Simulation summary

Formula  System  Theory  Remark  Result
methylated amorphous SiO2 (a model of SiOCH), with 2.8 Si-CH3 and 1.4 OH per nm²  chlorotrimethylsilane adsorbed, 1.45 nm² cell  transition-state theory on r²SCAN+rVV10  not checked against measurements; one patch of a glass that a learned potential made; the slab may have a lower form  Arrhenius activation energy of molecular desorption at 250 °C 0.50 eV; base-10 logarithm of the Arrhenius A factor for non-dissociative desorption in s⁻¹ at 250 °C 16.3; log10[k_des,mol (s⁻¹)] at 150 °C 10.3; log10[k_des,mol (s⁻¹)] at 250 °C 11.5; log10[k_des,mol (s⁻¹)] at 350 °C 12.2; log10[k_des,mol (s⁻¹)] at 450 °C 12.8
amorphous Al2O3 with 7.2 OH per 100 Å² of surface  tetrakis(dimethylamido)hafnium adsorbed on a full inhibitor layer of (dimethylamino)trimethylsilane (bound by SiMe3(NMe2) + H* → SiC3H9* + C2H7N; 2.7 per nm²), less one molecule per cell,, surface cell area 1.11 nm²  transition-state theory on optB88-vdW//r²SCAN+rVV10  not checked against measurements; one patch of a glass that a learned potential made; the slab has a lower form; with estimated vibrations  Arrhenius activation energy of molecular desorption at 250 °C 1.27 eV; log10[k_des,mol (s⁻¹)] at 150 °C 4.0; log10[k_des,mol (s⁻¹)] at 250 °C 6.9; log10[k_des,mol (s⁻¹)] at 350 °C 8.8
amorphous Si3N4 with 4.3 NH2 and 4.3 NH per nm²  bis(diethylamino)silane adsorbed, 2.33 nm² cell  transition-state theory on ωB97M-V//r²SCAN+rVV10  not checked against measurements; one patch of a glass that a learned potential made; the slab has a lower form  Arrhenius activation energy of molecular desorption at 250 °C 0.91 eV; log10[k_des,mol (s⁻¹)] at 150 °C 8.0; log10[k_des,mol (s⁻¹)] at 250 °C 10.1; log10[k_des,mol (s⁻¹)] at 350 °C 11.5; log10[k_des,mol (s⁻¹)] at 450 °C 12.5
(2×2) oxygen-covered Ru(0001) surface (¼ ML in threefold hcp sites)  bis(ethylcyclopentadienyl)ruthenium adsorbed, surface cell area 1.01 nm²  transition-state theory on optB88-vdW//r²SCAN+rVV10  not checked against measurements; crowded by its periodic images  Arrhenius activation energy of molecular desorption at 250 °C 1.34 eV; log10[k_des,mol (s⁻¹)] at 150 °C 1.9; log10[k_des,mol (s⁻¹)] at 250 °C 5.0; log10[k_des,mol (s⁻¹)] at 350 °C 7.0; log10[k_des,mol (s⁻¹)] at 450 °C 8.5
clean W(110)  HfCl4 adsorbed on a full inhibitor layer of methanesulfonic acid (bound by MeSO3H → CH3SO3* + ½ H2; 6.1 per nm²), less one molecule per cell,, surface cell area 1.48 nm²  transition-state theory on optB88-vdW//r²SCAN+rVV10  not checked against measurements; with estimated vibrations  Arrhenius activation energy of molecular desorption at 250 °C 1.19 eV; log10[k_des,mol (s⁻¹)] at 150 °C 3.6; log10[k_des,mol (s⁻¹)] at 250 °C 6.4; log10[k_des,mol (s⁻¹)] at 350 °C 8.2
amorphous HfO2 with 6.7 OH per 100 Å² of surface  HfCl4 adsorbed on a full inhibitor layer of trimethoxy(propyl)silane (bound by Si(nPr)(OMe)3 + H* → SiC5H13O2* + CH4O; 2.5 per nm²), less one molecule per cell,, surface cell area 1.19 nm²  transition-state theory on HSE06-D3(BJ)//r²SCAN+rVV10  not checked against measurements; one patch of a glass that a learned potential made; with estimated vibrations  Arrhenius activation energy of molecular desorption at 250 °C 1.98 eV; log10[k_des,mol (s⁻¹)] at 150 °C -5.5; log10[k_des,mol (s⁻¹)] at 250 °C -1.0; log10[k_des,mol (s⁻¹)] at 350 °C 2.0
bare Cu(111)  HfCl4 adsorbed on a full inhibitor layer of ethanol (bound by EtOH → C2H5O* + ½ H2; 4.7 per nm²), less one molecule per cell,, 1.48 nm² cell  transition-state theory on rev-vdW-DF2//r²SCAN+rVV10  not checked against measurements; includes a rearrangement of the surface; the inhibitors move aside, over an unknown barrier; with estimated vibrations  Arrhenius activation energy of molecular desorption at 250 °C 2.05 eV; log10[k_des,mol (s⁻¹)] at 150 °C -7.6; log10[k_des,mol (s⁻¹)] at 250 °C -2.9; log10[k_des,mol (s⁻¹)] at 350 °C 0.3
bare TiN(100)  tricarbonyl(trimethylenemethane)ruthenium adsorbed on a full inhibitor layer of pyrrole (bound by pyrrole → C4H4N* + ½ H2; 3.9 per nm²), 1.78 nm² cell  transition-state theory on r²SCAN+rVV10  not checked against measurements; with estimated vibrations  Arrhenius activation energy of molecular desorption at 250 °C 1.05 eV; base-10 logarithm of the Arrhenius A factor for non-dissociative desorption in s⁻¹ at 250 °C 19.3; log10[k_des,mol (s⁻¹)] at 150 °C 6.8; log10[k_des,mol (s⁻¹)] at 250 °C 9.2; log10[k_des,mol (s⁻¹)] at 350 °C 10.8